1. NiRuGe$_{2}$ (space group P4/mmm, #123): PBEsol formation energy -0.18 eV per atom
2. Mg$_{2}$CaP$_{2}$O$_{8}$ (space group P-3, #147): r2SCAN formation energy -2.98 eV per atom
3. Y5Pb2O12 (space group C2/m): r2SCAN formation energy -2.77 eV per atom
4. NaAlPb2O6 (space group R3): PBEsol+D3 (remark: doubtful: it includes the strain energy of another functional's geometry) formation energy -1.64 eV per atom
5. K$_{4}$H$_{4}$TeS$_{3}$ (space group P1, #1): MACE-MPA-0+D3(BJ) (machine-learned potential) (remark: doubtful) formation energy -0.71 eV per atom
6. Ni$_{2}$HfSi$_{2}$ (space group I4/mmm, #139): r2SCAN formation energy -0.77 eV per atom
7. ordered In$_{1.5}$Al$_{0.5}$NP (space group Amm2, #38): r2SCAN formation energy -0.23 eV per atom
8. GaCuSTe (space group P-3m1, #164): rVV10 formation energy -0.16 eV per atom